At the transition-state theory on r2SCAN+rVV10 level, the reaction OH* + H2S → SH* + H2O (surface group's replacement) on hydroxylated rutile SnO2(110) with 4.7 on-top OH and 4.7 bridging OH per square nanometre (surface cell area 1.29 nm²) (remark: not checked against measurements; sensitive to the slab's thickness) shows a log10 of the surface reaction rate constant in s⁻¹, starting from the adsorbed state, at 300 °C of 1.4 and a log10 of the surface reaction rate constant in s⁻¹, starting from the adsorbed state, at 400 °C of 2.9. According to r2SCAN, an O atom (bonded to 2 Ga and 1 Zn; 2.66 Å from the defect) at an O vacancy holding two H (charge +2; as one H on metal and a hydroxyl; the missing O was bonded to 2 In, 1 Ga and 1 Zn; nearest metals Zn at 2.0 Å, In at 2.2 Å, In at 2.3 Å, Ga at 2.5 Å and In at 3.4 Å) in amorphous In-Ga-Zn oxide (In:Ga:Zn = 1:2:1) (remark: not checked against measurements; a learned potential made the glass; without the cell's charged background, about 0.2 eV higher per unit of positive charge; with the core hole its sign may differ) has an initial-state oxygen 1s core-electron binding energy minus its mean value in the film without defects of 0.34 eV and an O 1s binding energy shift in the initial-state approximation, relative to the same atom without the defect of 0.46 eV. At the optB86b-vdW on r2SCAN geometries level, a Sb-for-C substitution in titanium monocarbide (#225) (element-rich limits at μ_i = μ_i(pure element) or where a vacancy formation energy reaches zero, other compounds neglected) (remark: not checked against measurements) shows a dissolution energy of Sb from bulk Sb (Ti-rich) of 5.54 eV and a dissolution energy of Sb from bulk Sb (C-rich) of 6.41 eV. According to DD-RSH-CAM, an Ir-for-Sr substitution in tausonite (STO) has a spectral width of the emission at T = 300 K (e⁻ capture, initial q = +2) of 0.66 eV. According to HSE06, a Co interstitial defect in ZB gallium(III) arsenide (charge +1, spin 1, about Td symmetry, nucleus: Ga with 4 As at 2.45 to 2.47 Å, 4.71 Å from the atom with the most spin, mean of 12 alike) (remark: the isotropic part lacks core polarization) has a gallium-69 hyperfine parameter along the principal axis of weakest coupling of 9.46 MHz, a ⁶⁹Ga A-tensor eigenvalue of intermediate magnitude of 9.69 MHz and a ⁶⁹Ga principal hyperfine coupling constant (largest in magnitude) of 11.7 MHz. At the r2SCAN+rVV10 level, the band of the Hf-Cl stretch of Cl bonded to Hf (one mode per cell) at the reacting site after the step HfCl4 → HfCl3* + Cl* on bare W(110) (1.1 nm² cell) (remark: the product may have lower forms) shows a mean bond length ⟨r⟩ of the stretching bonds of 2.335 Å and a Cartesian spring constant between the bonded atoms along the internuclear axis of 13.4 eV/Å². According to r2SCAN, O on C's site with added H near the interface of nitrided SiO2 on the polar faces of 4H-SiC (6.8 Å into the 4H-SiC from interface 1 (4H-SiC Si face (0001), SiO2 nitrided)) (remark: one site in one model; one charge is only metastable; the passivant doesn't stay bonded at the defect; the same calculation in HSE06 missed its lab check) has a +3/+1 trap level above the valence band edge of 4H-SiC of -0.03 eV, a +2/+1 trap level above the valence band edge of 4H-SiC of -1.17 eV and a 0/-1 trap level above the valence band edge of 4H-SiC of 2.74 eV. According to B3LYP-D4/C-PCM, the oxidation reaction of SiH(OH)2-GeH3 (cluster representation of SiGe) at its Si–Ge bond with the aqueous H2O2/F⁻ system (3 extra waters included explicitly, relative to the preassociated etchant at 1 M, multistep oxidation path) (remark: this method missed its lab check; ωB97M-V's barriers for Ge and SiGe are far above those from measured etch rates) has an increase in Gibbs energy at 25 °C across the pair of points setting the barrier in ωB97M-V of 37.2 kJ/mol. According to r2SCAN+rVV10, a C atom (in a molecule with no bond to the surface; bonded to 3 C and Ru; one of 2 alike) of intact adsorbed Ru(EtCp)2 on β-Si3N4(0001) with 6.0 NH2 and 6.0 NH per nm² (coverage 0.67 per nm²) has a minimum bond distance r_min(C–C) of 1.43 Å, a longest C–C bond length of 1.49 Å, a bonded C–Ru distance of 2.18 Å and a vertical offset Δz from the highest non-H atom of the pre-adsorption surface of 3.5 Å. According to rev-vdW-DF2 + harmonic transition-state theory, N diffusion into the Si/Ti-terminated TiSi(210) surface (axes b < c < a, the most weakly bound atom of an adsorbed layer of 5.1 N atoms/nm² (5 per cell), with the others left on the surface, from its most stable site up to 2.15 Å deep to that 2.15 to 4.3 Å deep) (remark: not checked against measurements) has a log₁₀ k (T = 200 °C, k in s⁻¹) of -5.9, a log₁₀ k (T = 300 °C, k in s⁻¹) of -2.6 and a log₁₀ k (T = 400 °C, k in s⁻¹) of -0.3. According to r2SCAN+rVV10, a freestanding (112)-oriented tetragonal Hf0.5Zr0.5O2 (P42/nmc) thin film with a thickness of 8 cation layers (Miller indices referred to a 3.6 × 3.6 × 5.2 Å cell, alternating Hf and Zr planes, 1 O replaced by NH per 37 Å² cell on each surface) (remark: not checked against measurements; it may have no barrier to the lower form; only metastable) has a cation-plane spacing d(1–2), numbered from the outermost plane, mean of top and bottom of 1.526 Å, a cation-plane spacing d(2–3), numbered from the outermost plane, mean of top and bottom of 1.908 Å, a cation-plane spacing d(3–4), numbered from the outermost plane, mean of top and bottom of 1.821 Å and a cation-plane spacing d(4–5), numbered from the outermost plane, mean of top and bottom of 1.806 Å. At the optB88-vdW//rev-vdW-DF2 level, HCHO(ads) → CH2(ads) + O(ads) on Mo(110) at a (CH3)3CN precoverage of 2.9 nm⁻² (1.75 nm² surface supercell) (remark: the same calculation in rev-vdW-DF2 missed its lab check on clean surfaces' barriers; the clean surface's cell may differ in width) shows a ΔE_TS relative to the clean surface (gas-phase reference for both) of 0.26 eV. At the PBE0-D3(BJ)//ωB97X-D3(BJ) level, the gas-phase dissociative ionization e⁻ + TiEt4 → TiEt3 + C2H5⁺ + 2 e⁻ (remark: not checked against measurements) shows a thermochemical threshold at 0 K of 10.62 eV. At the optB88-vdW//rev-vdW-DF2 level, ScCp2Cl adsorbed on Al/Sc-terminated Al3Sc(111) precovered with 6.9 CH3 per nm² (2.03 nm² surface supercell) (remark: the same calculation in rev-vdW-DF2 missed its lab check on clean surfaces; it binds differently on the clean surface) shows a shift in adsorption energy vs. the clean surface (positive if weaker) of 0.51 eV. According to PBEsol, one Bi adatom at the triangular-microfaceted B step of the Ti(0001) surface (remark: the same calculation in r2SCAN+rVV10 missed its lab check on barriers; the program warned about an electronic state) has an activation energy for adatom hopping on the upper terrace of 0.049 eV, a step-down diffusion barrier via the hopping mechanism, relative to the upper-edge site of 0.928 eV, a ΔE_ES for the hopping mechanism, E_TS(descent) − E_TS(terrace) of 0.933 eV, a push-out barrier for step descent, from the upper edge of 0.023 eV and an E_ES (exchange), descent saddle relative to terrace saddle of 0.028 eV. According to PBEsol, the band of the symmetric Ge-H stretch of GeH2 bonded to two Ge (one mode per cell) at the reacting site after the step Ge2H6(g) → Ge2H5* + H* (at the two atoms of one dimer (bare Ge and bare Ge)) on Si(001)-(2×1):H surface (termination intact outside the sites involved) (2.4 nm² supercell) (remark: the product may have lower forms) has a harmonic frequency ω of 2045 cm^-1. According to LAK on r2SCAN geometries, an O atom (bonded to 2 In, 1 Ga and 1 Zn at 1.87 to 2.34 Å) in amorphous In-Ga-Zn oxide (In:Ga:Zn = 1:3:2) (defect-free, quenched sample 6) (remark: such values missed their lab check; a learned potential made the glass; the sign means little, as η is near 1) has a ¹⁷O C_Q of 2.31 MHz. According to HSE06 on r2SCAN geometries, an O atom (bonded to 1 In and 3 Ga; 2.94 Å from the defect) at an O vacancy (charge 0; the missing O was bonded to 3 Ga and 1 Zn; nearest metals Ga at 1.4 Å, Ga at 1.8 Å, Ga at 2.4 Å, Zn at 2.5 Å and Ga at 3.7 Å) in amorphous In-Ga-Zn oxide (In:Ga:Zn = 1:4:1) (remark: such values missed their lab check; a learned potential made the glass) has a ¹⁷O C_Q of 2.87 MHz. According to PBEsol + non-self-consistent spin-orbit coupling on rescaled r2SCAN geometries, an isolated 1.2 nm thick (10-10) slab of tantalum disilicide (#180) ([0001] transport at 300 K, 17-atomic-layer slab with two Si-terminated surfaces, each cleaved 0.66 Å above the underlying Si layer) (remark: not checked against measurements) has a width-normalised Sharvin conductance G_Sh/W of 5.22 G₀/nm, a G_ballistic/A of 0.339 ×10¹⁵ S/m², a ballistic conductance per unit area relative to bulk of 1.01 and a relative conductivity σ/σ_bulk (constant-τ approximation, same τ for both) of 0.342. According to r2SCAN with half a core hole, the O atom (of those within 4 Å) whose 1s level changes most at an O vacancy (charge 0) in amorphous InGaZnO4 cooled from the melt at 270 K/ps (remark: such values missed their lab check; a learned potential made the glass; some sites may ionize in a larger cell; some sites aren't minima in HSE06; some sites include a lasting rearrangement of the glass) has a shift in the O K-edge absorption threshold from that of the same atom with no defect, average of the 3 sites with bonds to 2 indium and 2 zinc atoms of -0.42 eV, a mean change in the O K-edge absorption threshold of each atom on introducing the defect, over the 4 O atoms bonded to 3 In of -0.40 eV, a per-atom defect-induced shift of the O K-edge onset, averaged over the 3 O sites coordinated by 1 In, 1 Ga and 1 Zn of -0.49 eV, a ⟨ΔE_centroid⟩ (O K-edge XAS, same atom with defect minus without, mean over 32 sites) of -0.13 eV, an O K-edge XAS center-of-mass shift relative to the same atom with no defect (bottom of the range over 32 sites) of -0.58 eV and a shift in the centre of gravity of the O K-edge absorption with respect to the same atom in the absence of the defect, maximum across 32 sites of 0.32 eV. According to HSE06, an N atom (bonded to 3 Si at 1.68 to 1.86 Å; 2.9 Å from the defect's centre; 6.3 Å into the amorphous Si3N4 from the other interface) at an N vacancy (charge -3; 6.2 Å into the amorphous Si3N4 from the interface) in a stack of SiO2 film on Si3N4 (remark: one small model of the interface; not converged with the cell's size) has an IAO partial charge on N in the ground state of -1.12 e. According to PBEsol on HSE06 geometries, a Zn–Fe defect pair (Zn_Ga–Fe_Ga) in wurtzite gallium(III) nitride (#186) (charge -1, spin 5/2, about Cs symmetry, nucleus: Fe with 4 N at 1.92 to 1.98 Å, part of the defect and with the most spin) (remark: transition-metal guests' couplings missed their lab check; the orbital term is left out, and may be large) has a ⁵⁷Fe isotropic HFC constant of -11.1 MHz and an anisotropic ⁵⁷Fe hyperfine coupling constant b (A∥ = a + 2b) of -0.15 MHz. At the r2SCAN+rVV10//rev-vdW-DF2 level, HCN* → CH* + N* on Si-terminated NbSi2(10-12) with 3.9 Si/nm² preadsorbed (1.53 nm² surface supercell) (remark: the same calculation in rev-vdW-DF2 missed its lab check on clean surfaces' barriers; the surface itself rearranges; an adsorbed state may be short-lived; the search may have missed a lower arrangement of the layer) shows an E_a of the reverse step, with the products adsorbed apart as the reference of 2.00 eV. According to optB88-vdW//rev-vdW-DF2, Ni(CH2CHCH2)Cp adsorbed on Ni-terminated δ-Ni2Si(100) (axes b < a < c) precovered with 13.4 Si per nm² (1.05 nm² surface supercell) (remark: the same calculation in rev-vdW-DF2 missed its lab check on clean surfaces; it binds differently on the clean surface) has a shift in adsorption energy vs. the clean surface (positive if weaker) of 0.77 eV.